Relaxed structures from a DFT study of a Si dangling bond (backed by one Ge, one O and one Si) near the interface of HfO2/SiO2 on Si0.5Ge0.5(001) strained to Si

They can include metastable forms and reference structures, such as a clean host or a free molecule. Learned potentials proposed many of the starting structures, and made any amorphous part.

A reaction's end (Ge40H5Hf33O130SSi82, net moment 1 μB), relaxed in HSE06:
291
Lattice="10.8885 0 0 0 10.8885 0 1.0953 -0.3708 38.3968" pbc="T T T"
O 2.841 2.735 0.033
O 8.306 8.118 0.078
Si 9.457 9.259 0.147
Si 4.027 3.845 0.173
Si 1.964 7.051 0.246
Si 4.025 9.436 0.238
Si 1.593 1.724 0.282
Si 7.474 1.798 0.443
Si 7.206 6.961 0.353
Si 9.101 3.605 0.455
Si 0.195 8.096 1.445
Si 2.827 0.086 1.51
Ge 5.592 8.218 1.535
Si 8.47 0.032 1.574
Si 5.636 2.739 1.556
Si 3.018 5.481 1.577
Ge 0.062 2.786 1.68
Si 8.297 5.405 1.69
Si 4.244 1.375 2.921
Si 9.752 6.784 2.941
Ge 1.529 9.509 2.89
Ge 7.005 9.596 2.946
Ge 1.54 4.193 2.978
Ge 4.306 6.833 3.032
Ge 9.74 1.31 3.113
Ge 6.916 4.084 3.072
Si 5.572 0.019 4.348
Si 2.903 2.742 4.306
Si 8.374 8.164 4.295
Si 8.348 2.73 4.419
Si 0.157 5.485 4.41
Si 2.912 8.22 4.358
Ge 5.622 5.481 4.502
Ge 0.247 10.832 4.456
Ge 1.602 1.409 5.806
Ge 6.967 1.354 5.762
Ge 4.174 4.088 5.803
Si 9.709 4.094 5.79
Ge 1.558 6.845 5.759
Ge 7.056 6.875 5.827
Si 4.26 9.549 5.776
Ge 9.66 9.5 5.792
Si 2.943 0.02 7.19
Si 8.342 0.025 7.173
Ge 5.606 2.738 7.183
Si 11.044 2.732 7.184
Si 8.385 5.448 7.195
Si 2.887 5.504 7.194
Si 5.602 8.198 7.188
Ge 11.062 8.164 7.214
Ge 4.255 1.385 8.63
Si 9.684 1.368 8.565
Ge 1.539 4.117 8.567
Ge 6.986 4.117 8.602
Si 4.26 6.82 8.577
Ge 9.687 6.805 8.645
Ge 7.009 9.543 8.581
Ge 1.556 9.568 8.601
Ge 5.668 0.033 10.029
Si 10.989 -0.006 9.96
Si 8.338 2.708 9.968
Si 2.934 2.821 9.983
Si 5.58 5.461 9.986
Si 2.937 8.181 9.967
Si 8.344 8.198 10.025
Ge 11.072 5.444 10.057
Ge 1.533 1.39 11.227
Si 4.28 4.13 11.438
Ge 9.615 4.081 11.412
Ge 6.959 6.811 11.386
Ge 1.581 6.867 11.42
Ge 4.291 9.524 11.401
Si 9.672 9.544 11.428
Ge 7.025 1.404 11.49
Si 2.913 0.101 12.622
Ge 11.044 2.664 12.71
Si 2.968 5.531 12.816
Si 8.289 5.473 12.821
Si 11.039 8.197 12.793
Si 8.327 -0.049 12.888
Si 5.605 2.763 12.86
Ge 5.661 8.183 12.901
Ge 1.551 4.109 14.035
Ge 1.599 9.629 14.012
Si 4.23 1.325 14.127
Ge 9.735 1.286 14.222
Si 9.682 6.832 14.162
Ge 6.943 4.127 14.31
Ge 4.202 6.891 14.371
Ge 7.029 9.534 14.46
Si 2.642 2.521 15.358
Si 10.863 5.231 15.37
Si 0.536 0.217 15.494
Si 8.67 2.947 15.467
Si 3.252 8.813 15.488
Si 5.045 10.453 15.476
Si 5.839 5.789 15.653
Si 8.256 7.849 15.758
O 1.557 1.423 15.89
O 9.768 4.096 15.885
O 7.035 6.817 16.078
O 3.12 3.286 16.709
O 8.199 2.164 16.818
H 5.274 0.041 16.873
O 11.2 10.319 16.915
O 2.487 8.736 16.967
O 5.142 5.443 17.08
O 8.947 8.073 17.241
Si 1.294 9.417 17.85
O 6.501 3.531 18.134
Si 7.902 2.734 18.303
Si 2.631 3.369 18.25
O 10.146 5.936 18.26
O 1.117 3.986 18.356
Si 5.352 4.615 18.442
Si 9.84 7.51 18.489
H 5.803 8.116 18.475
O 11.254 8.289 18.528
O 9.259 3.525 18.739
O 2.706 1.894 18.877
O 3.864 4.187 18.941
Si 10.556 4.509 18.936
H 4.338 9.318 18.957
O 2.012 10.275 19.022
O 7.516 1.574 19.325
S 4.714 8.062 19.26
O 6.016 5.493 19.626
Si 2.107 0.78 19.861
O 9.061 7.728 19.919
O 0.614 1.298 20.229
O 6.737 10.156 20.327
O 10.741 4.728 20.51
Si 7.593 0.61 20.609
O 9.183 0.304 20.773
O 2.982 0.592 21.193
Si 6.415 5.155 21.164
Si 10.444 1.057 21.4
O 7.86 4.517 21.444
Si 9.219 7.985 21.524
Hf 5.987 8.801 21.549
O 5.301 4.132 21.776
O 6.374 6.636 21.837
O 10.379 8.943 21.926
O 7.136 1.274 21.994
O 3.307 5.772 22.017
O 10.094 2.434 22.248
Hf 9.764 4.482 22.155
O 7.853 8.537 22.301
O 9.344 6.577 22.376
O 4.196 8.247 22.359
O 2.868 3.155 22.509
Si 3.916 4.364 22.542
O 1.599 7.707 22.482
O 11.08 0.281 22.668
Si 3.046 7.179 22.753
O 5.409 10.302 22.877
Hf 3.176 1.027 23.127
O 11.323 4.827 23.477
Hf 0.718 9.234 23.457
Hf 7.597 6.639 23.641
O 2.6 9.969 23.627
Hf 6.595 0.854 23.851
O 4.918 1.961 23.91
O 1.621 1.82 24.066
O 3.872 4.593 24.194
O 6.506 5.009 24.161
Hf 10.47 1.543 24.295
O 8.892 4.866 24.263
O 8.446 1.983 24.351
O 3.362 7.179 24.417
O 5.917 7.593 24.411
Hf 4.492 9.182 24.43
Hf 1.872 3.83 24.515
O 11.49 7.825 24.988
Hf 10.453 6.033 25.064
O 8.753 7.435 25.106
O 10.665 10.602 25.062
O 6.262 10.145 25.201
Hf 7.539 3.607 25.344
Hf 5.077 5.911 25.338
O 3.751 0.344 25.386
O 11.033 3.072 25.592
O 1.399 5.481 25.801
O 6.601 1.671 25.855
Hf 4.568 2.196 26.042
O 2.742 3.01 26.233
O 5.623 4.006 26.27
Hf 2.188 7.314 26.343
O 3.735 8.78 26.34
O 6.73 6.261 26.675
O 8.638 9.76 26.849
O 3.787 6.023 26.853
O 9.805 5.992 26.937
Hf 6.855 -0.248 27.069
Hf 8.329 7.575 27.109
Hf 10.557 10.42 27.117
O 1.485 0.769 27.178
O 8.019 3.746 27.242
O 1.309 9.115 27.201
Hf 3.052 10.468 27.226
O 9.961 1.45 27.367
Hf 0.97 2.708 27.494
O 4.722 0.891 27.675
O 6.528 8.824 27.887
Hf 6.543 4.909 28.235
O 10.007 7.927 28.348
O 1.977 6.9 28.406
O 7.291 1.129 28.506
O 10.415 3.907 28.533
Hf 8.903 2.487 28.705
O 2.269 3.785 28.657
O 4.939 3.67 28.802
Hf 3.41 5.466 28.829
O 8.056 6.166 28.885
Hf 9.986 5.852 29.076
O 5.252 6.39 29.185
O 2.804 9.716 29.193
O 10.652 10.323 29.198
Hf 0.864 8.505 29.303
Hf 5.627 1.868 29.532
O 0.955 1.861 29.687
O 7.329 3.452 29.74
Hf 5.8 8.332 29.716
O 5.434 10.483 29.984
O 3.761 1.502 30.229
O 11.093 6.933 30.443
Hf 2.389 2.965 30.534
O 9.299 1.861 30.596
O 2.929 5.099 30.713
O 7.411 8.218 30.701
Hf 3.634 10.361 30.846
Hf 10.924 0.479 30.909
O 9.573 4.638 31.087
O 4.442 8.476 31.22
O 0.94 9.352 31.211
O 5.885 2.487 31.577
Hf 7.96 3.23 31.726
O 1.978 0.841 31.931
O 1.097 3.679 31.993
Si 10.616 4.485 32.298
Si 7.748 8.402 32.267
O 3.541 3.379 32.395
O 7.109 4.911 32.421
O 9.205 7.839 32.525
Hf 11.194 7.857 32.468
O 9.913 0.087 32.605
O 2.431 7.207 32.59
O 7.5 9.944 32.656
Si 4.861 2.591 32.845
Hf 2.549 5.18 32.787
O 11.274 5.803 32.943
O 7.849 1.698 32.963
O 3.248 9.834 33.024
O 6.543 7.581 33.08
O 4.283 1.114 33.217
Si 8.447 0.239 33.255
Si 2.777 0.466 33.318
O 4.768 5.947 33.275
Hf 4.093 7.948 33.282
O 9.814 3.57 33.406
Si 6.415 5.934 33.423
O 5.455 3.305 34.186
O 11.215 8.703 34.266
O 1.951 0.771 34.634
O 2.475 5.205 34.749
O 7.221 5.84 34.838
O 8.299 0.061 34.879
Si 10.02 3.42 35.064
O 3.458 7.617 35.143
O 11.54 2.864 35.422
O 8.824 2.496 35.592
O 9.669 4.898 35.597
O 9.297 7.448 35.588
O 3.513 2.517 35.671
Si 5.136 2.779 35.71
Si 10.789 8.127 35.7
O 6.226 1.558 35.836
Si 1.985 1.932 35.773
Si 8.523 6.044 35.797
Si 2.484 6.457 35.764
Si 7.837 1.235 35.883
O 11.868 6.983 36.063
O 5.464 3.767 36.968
O 10.837 9.2 36.953
O 1.901 1.222 37.226
O 2.903 5.89 37.231
O 7.911 5.956 37.298
O 8.151 0.782 37.391
H 5.721 9.615 37.392
H 10.663 3.65 37.517
O 3.991 7.956 38.231

A reaction's end (Ge40H5Hf33O130SSi82, net moment 1 μB), relaxed in HSE06:
291
Lattice="10.8885 0 0 0 10.8885 0 1.0953 -0.3708 38.3968" pbc="T T T"
O 2.847 2.728 0.03
O 8.312 8.111 0.076
Si 9.46 9.255 0.147
Si 4.03 3.841 0.172
Si 1.969 7.047 0.244
Si 4.032 9.43 0.238
Si 1.597 1.719 0.281
Si 7.478 1.793 0.442
Si 7.21 6.957 0.354
Si 9.106 3.599 0.454
Si 0.201 8.094 1.444
Si 2.833 0.081 1.509
Ge 5.598 8.215 1.538
Si 8.475 0.028 1.575
Si 5.641 2.736 1.555
Si 3.022 5.478 1.577
Ge 0.068 2.783 1.681
Si 8.304 5.399 1.689
Si 4.252 1.369 2.919
Si 9.761 6.777 2.939
Ge 1.537 9.502 2.89
Ge 7.013 9.591 2.949
Ge 1.548 4.187 2.98
Ge 4.313 6.829 3.034
Ge 9.748 1.304 3.114
Ge 6.925 4.077 3.071
Si 5.582 0.016 4.349
Si 2.914 2.736 4.306
Si 8.385 8.157 4.295
Si 8.358 2.725 4.421
Si 0.166 5.481 4.411
Si 2.919 8.215 4.362
Ge 5.632 5.475 4.502
Ge 0.257 10.827 4.457
Ge 6.978 1.35 5.764
Ge 1.615 1.401 5.806
Ge 4.186 4.082 5.801
Si 9.72 4.089 5.792
Ge 1.569 6.835 5.765
Ge 7.069 6.866 5.827
Si 4.268 9.548 5.777
Ge 9.673 9.491 5.791
Si 2.959 0.022 7.2
Si 8.354 0.014 7.172
Ge 5.62 2.738 7.186
Si 11.059 2.726 7.182
Si 8.399 5.443 7.202
Si 2.901 5.491 7.2
Si 5.61 8.189 7.18
Ge 11.074 8.158 7.216
Ge 4.275 1.393 8.642
Si 9.7 1.36 8.557
Ge 1.557 4.098 8.575
Ge 6.997 4.114 8.611
Si 4.277 6.813 8.578
Ge 7.015 9.53 8.572
Ge 1.575 9.555 8.601
Ge 9.702 6.8 8.653
Ge 5.684 0.021 10.025
Si 11.009 -0.014 9.952
Si 8.352 2.693 9.962
Si 2.957 2.821 10.015
Si 5.596 5.467 10
Si 2.957 8.17 9.972
Si 8.346 8.192 10.024
Ge 11.099 5.436 10.056
Ge 1.56 1.355 11.235
Ge 9.632 4.071 11.393
Ge 6.966 6.817 11.41
Ge 1.606 6.858 11.429
Ge 4.31 9.516 11.403
Si 9.679 9.545 11.407
Ge 7.047 1.381 11.484
Si 4.296 4.163 11.474
Si 2.908 0.034 12.666
Ge 11.075 2.655 12.68
Si 5.62 2.74 12.837
Si 8.309 5.458 12.81
Si 11.042 8.194 12.763
Si 8.365 -0.055 12.897
Si 2.992 5.577 12.891
Ge 5.679 8.21 12.932
Ge 1.565 4.084 14.015
Ge 1.638 9.506 14.049
Si 4.234 1.319 14.107
Si 9.706 6.825 14.132
Ge 9.815 1.26 14.212
Ge 6.981 4.072 14.271
Ge 4.234 7.003 14.474
Ge 7.072 9.537 14.483
Si 10.895 5.224 15.327
Si 2.647 2.499 15.352
Si 0.593 0.14 15.524
Si 8.739 2.943 15.47
Si 5.192 10.614 15.54
Si 5.891 5.735 15.624
Si 8.287 7.809 15.754
O 1.612 1.354 15.888
O 9.814 4.105 15.91
O 7.174 6.655 16.008
Si 3.881 8.725 16.281
H 0.742 5.869 16.434
O 3.087 3.284 16.705
H 5.607 0.416 16.797
O 8.22 2.177 16.809
O 5.182 5.369 17.04
O 2.39 8.793 16.961
O 11.149 10.336 16.967
O 8.958 8.049 17.239
Si 1.237 9.43 17.91
S 5.184 8.338 18.023
H 5.545 9.627 18.117
O 6.495 3.483 18.184
Si 7.905 2.7 18.306
Si 2.616 3.367 18.251
O 10.086 5.913 18.335
O 1.103 3.983 18.375
Si 5.357 4.595 18.438
Si 9.805 7.494 18.515
O 11.221 8.269 18.562
O 9.255 3.481 18.777
O 2.69 1.892 18.879
O 3.856 4.187 18.924
Si 10.539 4.484 18.966
O 1.936 10.283 19.082
O 7.53 1.49 19.279
O 5.999 5.482 19.622
Si 2.082 0.796 19.879
O 9.021 7.744 19.94
O 0.594 1.34 20.252
O 6.719 10.097 20.295
O 10.74 4.69 20.541
Si 7.578 0.561 20.585
O 9.17 0.274 20.794
O 2.964 0.617 21.207
Si 6.392 5.142 21.152
Si 10.424 1.053 21.41
O 7.834 4.503 21.453
Si 9.192 7.98 21.54
Hf 5.988 8.766 21.539
O 5.273 4.129 21.777
O 6.361 6.626 21.825
O 7.094 1.232 21.959
O 3.26 5.753 22.001
O 10.34 8.944 21.958
Hf 9.735 4.465 22.164
O 4.169 8.222 22.245
O 10.053 2.417 22.27
O 7.827 8.53 22.328
O 9.319 6.566 22.381
O 2.835 3.152 22.52
Si 3.886 4.36 22.535
O 1.568 7.706 22.464
O 11.085 0.282 22.671
Si 3.021 7.179 22.704
O 5.473 10.216 22.872
Hf 3.127 1.039 23.134
O 11.293 4.824 23.485
Hf 0.709 9.229 23.454
Hf 7.577 6.623 23.642
O 2.608 9.952 23.604
Hf 6.586 0.835 23.836
O 4.899 1.922 23.889
O 1.585 1.827 24.081
O 3.848 4.591 24.188
O 6.48 4.996 24.156
Hf 10.443 1.539 24.305
O 8.413 1.965 24.341
O 8.866 4.858 24.272
O 3.349 7.192 24.373
O 5.89 7.582 24.392
Hf 4.471 9.167 24.415
Hf 1.846 3.836 24.521
O 11.471 7.822 24.983
Hf 10.428 6.031 25.064
O 8.728 7.429 25.104
O 10.648 10.596 25.063
O 6.211 10.149 25.214
Hf 7.509 3.596 25.343
Hf 5.053 5.903 25.327
O 3.7 0.35 25.383
O 11.003 3.074 25.599
O 6.575 1.667 25.846
O 1.378 5.484 25.8
Hf 4.544 2.182 26.032
O 2.722 3.009 26.233
O 5.596 3.999 26.265
Hf 2.168 7.316 26.334
O 3.714 8.777 26.325
O 6.708 6.257 26.665
O 3.764 6.026 26.841
O 8.611 9.759 26.84
O 9.787 5.992 26.938
Hf 6.826 -0.251 27.073
Hf 8.305 7.573 27.107
Hf 10.531 10.414 27.118
O 1.46 0.766 27.182
O 7.994 3.743 27.238
O 1.289 9.113 27.195
Hf 3.026 10.465 27.219
O 9.935 1.445 27.363
Hf 0.949 2.705 27.496
O 4.7 0.886 27.667
O 6.511 8.816 27.885
Hf 6.522 4.908 28.231
O 9.985 7.932 28.343
O 1.957 6.901 28.396
O 7.267 1.13 28.503
O 10.392 3.905 28.531
Hf 8.882 2.485 28.703
O 2.249 3.786 28.654
O 4.919 3.67 28.802
Hf 3.389 5.468 28.822
O 8.034 6.167 28.88
Hf 9.965 5.852 29.074
O 5.231 6.39 29.177
O 2.784 9.711 29.188
O 10.634 10.323 29.198
Hf 0.845 8.504 29.3
Hf 5.608 1.87 29.531
O 0.939 1.862 29.685
O 7.312 3.454 29.737
Hf 5.784 8.328 29.717
O 5.415 10.478 29.976
O 3.743 1.5 30.225
O 11.075 6.933 30.437
Hf 2.375 2.966 30.53
O 9.282 1.86 30.592
O 2.913 5.102 30.707
O 7.396 8.215 30.701
Hf 3.615 10.357 30.841
Hf 10.909 0.479 30.908
O 9.559 4.637 31.086
O 4.425 8.474 31.217
O 0.927 9.351 31.208
O 5.871 2.485 31.574
Hf 7.946 3.23 31.725
O 1.963 0.84 31.929
O 1.085 3.679 31.99
Si 10.604 4.485 32.296
Si 7.735 8.402 32.266
O 3.53 3.381 32.389
O 7.096 4.911 32.42
O 9.193 7.841 32.523
Hf 11.182 7.857 32.467
O 9.9 0.087 32.603
O 2.419 7.206 32.588
O 7.486 9.945 32.652
Si 4.848 2.591 32.843
Hf 2.537 5.18 32.785
O 11.262 5.803 32.939
O 7.837 1.698 32.961
O 3.236 9.834 33.02
O 6.531 7.582 33.081
O 4.269 1.115 33.214
Si 8.433 0.239 33.253
Si 2.764 0.466 33.316
O 4.757 5.947 33.275
Hf 4.081 7.947 33.282
O 9.805 3.568 33.405
Si 6.404 5.934 33.424
O 5.445 3.303 34.183
O 11.206 8.7 34.264
O 1.942 0.769 34.634
O 2.465 5.204 34.746
O 7.213 5.84 34.838
O 8.288 0.059 34.876
Si 10.013 3.418 35.063
O 3.447 7.616 35.141
O 11.533 2.863 35.421
O 8.817 2.493 35.591
O 9.661 4.896 35.596
O 9.289 7.447 35.587
O 3.506 2.516 35.669
Si 5.13 2.777 35.709
Si 10.782 8.125 35.7
O 6.22 1.557 35.835
Si 1.979 1.93 35.773
Si 8.515 6.042 35.798
Si 2.475 6.455 35.764
Si 7.83 1.233 35.884
O 11.859 6.979 36.061
O 5.461 3.767 36.965
O 10.834 9.198 36.951
O 1.9 1.22 37.226
O 2.899 5.888 37.229
O 7.907 5.954 37.3
O 8.149 0.778 37.39
H 5.729 9.609 37.392
H 10.668 3.644 37.516
O 4.001 7.948 38.228
